Computed values

1. trigonal Al2Ta3Ti3C4 (P-3m1): optB88-vdW calculated band gap 0.0 eV